Computed values

Formula & System & Theory & Result \\
\hline
monoclinic P21/c Hf$_{0.5}$Zr$_{0.5}$O$_{2}$ with 18.8% cation-site Bi doping and 4.69% of O sites vacant for charge compensation & stress-free, one quasi-random Hf13Zr13Bi6O61 cell & r2SCAN+rVV10 & lattice parameter β of the monoclinic cell 98.0 °; volume per cation 36.43 Å^3 \\
monoclinic (P21/c) HfO2 with Y on 6.25% of the cation sites and Nb on 6.25% of the cation sites & clamped to the polar phase's (001) plane at -2% biaxial strain, in its own lowest orientation, one quasi-random Hf28Y2Nb2O64 cell & r2SCAN+rVV10 & lattice parameter β of the monoclinic cell 98.0 °; volume per cation 33.47 Å^3; (σ$_{xx}$ + σ$_{yy}$)/2 with z along the plane normal, tensile positive -9.8 GPa \\
monoclinic (P21/c) ZrO2 & clamped to the polar phase's (001) plane at -1% biaxial strain, in its own lowest orientation & r2SCAN+rVV10 & lattice parameter β of the monoclinic cell 98.2 °; volume per cation 34.37 Å^3; (σ$_{xx}$ + σ$_{yy}$)/2 with z along the plane normal, tensile positive -5.2 GPa \\
P21/c Hf$_{0.5}$Zr$_{0.5}$O$_{2}$ with 6.25% of the cations replaced by Ti & clamped to the polar phase's (001) plane at -1% biaxial strain, in its own lowest orientation, one quasi-random Hf15Zr15Ti2O64 cell & r2SCAN+rVV10 & lattice parameter β of the monoclinic cell 98.3 °; volume per cation 33.71 Å^3; (σ$_{xx}$ + σ$_{yy}$)/2 with z along the plane normal, tensile positive -4.7 GPa \\
monoclinic (P21/c) HfO2 & clamped to the polar phase's (011) plane at -3% biaxial strain, in its own lowest orientation & r2SCAN+rVV10 & lattice parameter β of the monoclinic cell 97.9 °; volume per cation 34.64 Å^3; (σ$_{xx}$ + σ$_{yy}$)/2 with z along the plane normal, tensile positive 1.3 GPa \\
m-phase HfO$_{2}$ (P21/c) containing gadolinium at 12.5% and niobium at 12.5% of all cations & stress-free, one quasi-random Hf24Gd4Nb4O64 cell & r2SCAN+rVV10 & lattice parameter β of the monoclinic cell 99.0 °; volume per cation 34.77 Å^3 \\
m-phase ZrO$_{2}$ (P21/c) containing zinc at 3.12% and molybdenum at 3.12% of all cations & stress-free, one quasi-random Zr30ZnMoO64 cell & r2SCAN+rVV10 & lattice parameter β of the monoclinic cell 99.0 °; volume per cation 34.81 Å^3 \\
monoclinic (P21/c) ZrO$_{2}$ with Y on 6.25% and Si on 3.12% of cation sites and compensating vacancies on 1.56% of O sites & stress-free, one quasi-random Zr29Y2SiO63 cell & r2SCAN+rVV10 & lattice parameter β of the monoclinic cell 99.3 °; volume per cation 35.46 Å^3 \\
P21/c Hf$_{0.5}$Zr$_{0.5}$O$_{2}$ with 18.8% of the cations replaced by Ti & stress-free, one quasi-random Hf13Zr13Ti6O64 cell & r2SCAN+rVV10 & lattice parameter β of the monoclinic cell 99.3 °; volume per cation 33.74 Å^3 \\
P21/c HfO$_{2}$ with 18.8% of the cations replaced by Sn & stress-free, one quasi-random Hf26Sn6O64 cell & r2SCAN+rVV10 & lattice parameter β of the monoclinic cell 98.6 °; volume per cation 34.45 Å^3 \\
m-phase HfO$_{2}$ (P21/c) containing lanthanum at 6.25% and molybdenum at 3.12% of all cations & stress-free, one quasi-random Hf29La2MoO64 cell & r2SCAN+rVV10 & lattice parameter β of the monoclinic cell 98.9 °; volume per cation 34.93 Å^3 \\
monoclinic (P21/c) ZrO$_{2}$ with Al on 6.25% and Gd on 6.25% of cation sites and compensating vacancies on 3.12% of O sites & stress-free, one quasi-random Zr28Al2Gd2O62 cell & r2SCAN+rVV10 & lattice parameter β of the monoclinic cell 98.8 °; volume per cation 35.04 Å^3 \\
m-phase ZrO$_{2}$ (P21/c) containing calcium at 3.12% and niobium at 6.25% of all cations & stress-free, one quasi-random Zr29Nb2CaO64 cell & r2SCAN+rVV10 & lattice parameter β of the monoclinic cell 99.1 °; volume per cation 34.93 Å^3 \\
monoclinic P21/c HfO$_{2}$ with 9.38% cation-site Zn doping and 4.69% of O sites vacant for charge compensation & stress-free, one quasi-random Hf29Zn3O61 cell & r2SCAN+rVV10 & lattice parameter β of the monoclinic cell 99.2 °; volume per cation 34.08 Å^3 \\
monoclinic (P21/c) HfO$_{2}$ with Al on 6.25% and Ce on 3.12% of cation sites and compensating vacancies on 1.56% of O sites & stress-free, one quasi-random Hf29Al2CeO63 cell & r2SCAN+rVV10 & lattice parameter β of the monoclinic cell 99.1 °; volume per cation 34.08 Å^3 \\
m-phase Hf$_{0.5}$Zr$_{0.5}$O$_{2}$ (P21/c) containing lanthanum at 6.25% and phosphorus at 6.25% of all cations & stress-free, one quasi-random Hf14Zr14La2P2O64 cell & r2SCAN+rVV10 & lattice parameter β of the monoclinic cell 99.2 °; volume per cation 35.67 Å^3 \\